HSE06@PBE predicts that trigonal YLaO3 (P3m1) has a theoretical E_g^dir of 6.373 eV.
HSE06@PBE gives tetragonal B2Te5 (I4/m) a theoretical E_g^dir of 1.593 eV.
PBEsol predicts that HfZrO3S (Pmm2) (on the lattice of HfZrO3Se) has a theoretical E_g^dir of 1.749 eV.
PBE0@PBE gives zinc-blende ZnS (F-43m) a theoretical E_g^dir of 4.213 eV. Experimentally, it has a band gap of 3.6 eV (β, 0 K).